Holes in CuZn3InS5 (No. 1) was studied in r²SCAN + spin-orbit coupling (remark: The undoped crystal's own electrons and holes change the coefficient by 10 μV/K or more up to 10¹⁸ per cm³ at 900 K, and the second set's often at heavier doping and lower temperature too. Those values hang on the gap, and on giving electrons and holes the same relaxation time. r2SCAN usually makes a gap too narrow. HSE06 gives these bands a gap of 2.18 eV), where its Seebeck coefficient at 600 K and a carrier concentration of 1e+18 cm⁻³ equals 698 uV/K, its Seebeck coefficient at 600 K and a carrier concentration of 1e+19 cm⁻³ equals 500 uV/K, its Seebeck coefficient at 600 K and a carrier concentration of 1e+20 cm⁻³ equals 306 uV/K and its Seebeck coefficient at 600 K and a carrier concentration of 1e+21 cm⁻³ equals 132 uV/K.

Within HSE06 + spin-orbit coupling, CB electrons in Sr2SnSeS3 (No. 40) is found to have a Seebeck coefficient at 900 K and a carrier concentration of 1e+18 cm⁻³ of -592 uV/K, a Seebeck coefficient at 900 K and a carrier concentration of 1e+19 cm⁻³ of -396 uV/K, a Seebeck coefficient at 900 K and a carrier concentration of 1e+20 cm⁻³ of -216 uV/K and a Seebeck coefficient at 900 K and a carrier concentration of 1e+21 cm⁻³ of -84 uV/K.

CB electrons in K3VO2(SO4)2 (No. 4) was studied in r²SCAN + spin-orbit coupling (remark: The electrons are so heavy that they may hop rather than move in bands, which the calculation assumes), where its Seebeck coefficient at 900 K and a carrier concentration of 1e+18 cm⁻³ equals -882 uV/K, its Seebeck coefficient at 900 K and a carrier concentration of 1e+19 cm⁻³ equals -684 uV/K, its Seebeck coefficient at 900 K and a carrier concentration of 1e+20 cm⁻³ equals -485 uV/K and its Seebeck coefficient at 900 K and a carrier concentration of 1e+21 cm⁻³ equals -286 uV/K.

otavite (CdCO3) (R-3c) was studied in r2SCAN, where its max. phonon frequency equals 1546 cm^-1, its highest Γ-point LO phonon wavenumber equals 1546 cm^-1, its average phonon frequency ⟨ω⟩ equals 531 cm^-1, its Debye characteristic temperature from the first moment of the phonon spectrum equals 1019 K, its width of the largest phonon bandgap equals 335 cm^-1 and its zero-point energy equals 98.7 meV per atom.